| Crystal | Space group | System | Method | Result |
|---|---|---|---|---|
| L10 CuNi | P4/mmm | -2.4% (001) biaxial strain | EAM (force field) | energy relative to the unstrained structure 8.626 meV/atom; average in-plane stress (σ_xx + σ_yy)/2 (tensile > 0) -5.315 GPa |
| trigonal CoFeSi | P-3m1 | +1.2% (0001) biaxial strain | PET-OMat-S (machine-learned potential) | energy relative to the unstrained structure 4.043 meV/atom; average in-plane stress (σ_xx + σ_yy)/2 (tensile > 0) 4.851 GPa |
| 8H-SiC | P63mc | +3% biaxial strain in the (0001) plane, other dimensions held | BLYP | energy relative to the unstrained structure 30.21 meV/atom; average in-plane stress (σ_xx + σ_yy)/2 (tensile > 0) 14.25 GPa |
| monoclinic CuNiSe2S2 | P2/m | strained +4.5% in shear between [010] and [100] | SevenNet-0 (machine-learned potential) | energy relative to the unstrained structure 0.514 meV/atom; σ_shear 0.225 GPa |
| zinc-blende InSb | F-43m | uniaxial [111] strain of +1%, laterally clamped | PBE+D3 | energy relative to the unstrained structure 0.824 meV/atom; uniaxial stress (tension positive) 0.743 GPa |
| rhombohedral Sb2Se2Te | R-3m | +2% (0001) biaxial strain | PET-MAD-S 1.6+D3(BJ) (machine-learned potential) | energy relative to the unstrained structure 4.870 meV/atom; average in-plane stress (σ_xx + σ_yy)/2 (tensile > 0) 1.344 GPa |
| orthorhombic RuMoSr2Ba2O8 | Amm2 | +1% (001) biaxial strain | SevenNet-l3i5 (machine-learned potential) | energy relative to the unstrained structure 2.066 meV/atom; average in-plane stress (σ_xx + σ_yy)/2 (tensile > 0) 2.088 GPa |
| wurtzite ZnSe | P6_3mc | +2.4% biaxial strain in (10-10), no Poisson relaxation | Stillinger-Weber (force field) | energy relative to the unstrained structure 12.02 meV/atom; average in-plane stress (σ_xx + σ_yy)/2 (tensile > 0) 3.543 GPa |
| orthorhombic TiWO4 | Cmmm | uniaxial strain ε = +1% along [001] | PET-MAD-S 1.6 (machine-learned potential) | energy relative to the unstrained structure 0.982 meV/atom; uniaxial stress (tension positive) 2.769 GPa |
| cubic Bi3Sr4 | I-43d | strained +3.6% in shear between [110] and [001] | PBE | energy relative to the unstrained structure 1.399 meV/atom; σ_shear 0.360 GPa |
| orthorhombic PdBi | Cmc2_1 | +0.8% (100) biaxial strain | SevenNet-l3i5 (machine-learned potential) | energy relative to the unstrained structure 0.430 meV/atom; average in-plane stress (σ_xx + σ_yy)/2 (tensile > 0) 0.397 GPa |
| cubic C | Ia-3 | +1.2% (110) biaxial strain | SevenNet-l3i5+D3(BJ) (machine-learned potential) | energy relative to the unstrained structure 4.133 meV/atom; average in-plane stress (σ_xx + σ_yy)/2 (tensile > 0) 10.03 GPa |